Tl<sub>2</sub>CdGeS<sub>4</sub> (space group I-42m), (100) face, film thickness 3.8 Å by DFT-PBEsol → surface energy 0.3 J m⁻²
Fe<sub>3</sub>Pt<sub>2</sub>Ni<sub>3</sub> (space group P4mm), neutral Pt vacancy (next to 8 Fe and 4 Ni), 32 atoms per supercell by PBEsol+DMFT → largest persistent d-electron local moment in the paramagnet 2.663 μB, maximum equal-time d-shell moment 2.852 μB
BaSr<sub>3</sub>Ni<sub>2</sub>Bi<sub>2</sub>O<sub>12</sub> (space group P-4m2) by vdW-DF2 (remark: doubtful: it includes the strain energy of another functional's geometry) → ΔE<sub>mix</sub> vs. Fm-3m Ba<sub>2</sub>NiBiO<sub>6</sub> and Fm-3m Sr<sub>2</sub>NiBiO<sub>6</sub> 1.931 meV per atom
RbInPo (space group Cmcm), (001) surface, 13.8 Å film by HSEsol (remark: doubtful: this k-mesh is coarse for a metal) → VBM depth below vacuum 3.6 eV
Pb<sub>3</sub>Se<sub>2</sub>Te (space group P-3m1), (11-20) face, film thickness 8.8 Å by DFT-HSE06 → VBM depth below vacuum 5.1 eV
Ir8In (space group I4/mmm) by MACE-MPA-0 (machine-learned potential) → G<sub>H</sub> 146.2 GPa, Young's modulus E in the Hill approximation 382.3 GPa, elastic stiffness constant C<sub>11</sub> 517.6 GPa, elastic stiffness constant C<sub>12</sub> 210.6 GPa, elastic stiffness constant C<sub>13</sub> 251.7 GPa, elastic stiffness constant C<sub>33</sub> 515.9 GPa
Heusler YCu<sub>2</sub>In (space group Fm-3m) by HISS → D(E) averaged from about 0.2 eV below to about 0.2 eV above E<sub>F</sub> 0.248 states/eV per atom, Fermi velocity averaged over the Fermi surface 8.656 10⁵ m/s
tetragonal GeP (space group I4mm), (110) face, film thickness 5.0 Å by HISS → E<sub>vac</sub> − E<sub>F</sub> 5.2 eV